First-principles data

When interstitial vanadium (V, which isn't a vacancy) in zinc-blende GaP in F-43m (in the lowest form on its migration path) is calculated with r2SCAN (remark: not checked against measurements), the isotropic principal value of the elastic dipole (positive if it expands the crystal) (charge 0) is 4.7 eV.